DFT results

Ba₂Y₂Bi₂S (I4/mmm, #139), (1 0 0) face, 12.9 Å film / DFT-r2SCAN / γ_surf: 0.59 J m⁻²
Al₂Ge₂O₇ (P2₁/c, #14), (0 1 0) face, 4.8 Å film / DFT-PBEsol / γ_surf: 0.71 J m⁻²
Cs2SiH6 (Fm-3m), (110) surface, 11.8 Å film / SCAN (remark: doubtful: it includes the strain energy of another functional's geometry) / γ_surf: 0.21 J m⁻²
CdZn₃S₃Se (Cm, #8), (0 1 0) face, 9.8 Å film / Stillinger-Weber (force field) / γ_surf: 1.04 J m⁻²
Sc₅CoNi₄ (P4/mmm, #123), (1 1 0) face, 8.8 Å film / DFT-PBEsol / γ_surf: 1.50 J m⁻²
Cu8Se (I4/mmm), (100) surface, 11.7 Å film / DFT-PBEsol / γ_surf: 1.30 J m⁻²
Ta2Ge (I4/mcm), (101) surface, 4.0 Å film / PET-OMat-S (machine-learned potential) / γ_surf: 1.85 J m⁻²
Ti₃VC₂P₂ (P3m1, #156), (112̄0) face, 4.7 Å film / PET-MAD-S 1.6 (machine-learned potential) / γ_surf: 2.66 J m⁻²
BaMg₂As₂ (I4/mmm, #139), (1 0 0) face, 17.2 Å film / LAK (remark: doubtful: it includes the strain energy of another functional's geometry) / γ_surf: 0.94 J m⁻²
HfMn₄As₂ (P4₂/mnm, #136), (1 0 0) face, 3.5 Å film / DFT-PBEsol (remark: doubtful) / γ_surf: 2.03 J m⁻²
La₂Y₂Ge₂O (I4/mmm, #139), (1 0 0) face, 9.1 Å film / DFT-PBEsol / γ_surf: 1.11 J m⁻²
YFe4Sn6 (I-42m), (001) surface, 14.1 Å film / MACE-MPA-0 (machine-learned potential) / γ_surf: 0.83 J m⁻²
Pd2Bi (Cmc21), (010) surface, 18.2 Å film / r²SCAN+SOC (remark: doubtful: it includes the strain energy of another functional's geometry) / γ_surf: 0.84 J m⁻²
MgCu₂SiSe₄ (I4̄2m, #121), (1 0 0) face, 5.7 Å film / PET-OMat-S (machine-learned potential) (remark: doubtful: the cells may differ in a second way, such as a distortion that only some of them made, so their differences needn't come from the stated change) / γ_surf: 0.31 J m⁻²
BaNiCu₂ (R3̄m, #166), (112̄0) face, 8.3 Å film / DFT-PBEsol / γ_surf: 1.05 J m⁻²
Ti₃Ir₂Zn₃ (P6̄2m, #189), (101̄0) face, 6.0 Å film / r²SCAN+SOC (remark: doubtful: it includes the strain energy of another functional's geometry) / γ_surf: 2.36 J m⁻²